Calculated properties

Compound	Space group	Functional	ΔE<sub>mix</sub> vs. R3m SnHgSe<sub>2</sub> and R3m SnCdSe<sub>2</sub> [meV per atom]
Sn<sub>4</sub>Cd<sub>3</sub>HgSe<sub>8</sub>	R3m	rev-vdW-DF2	0.365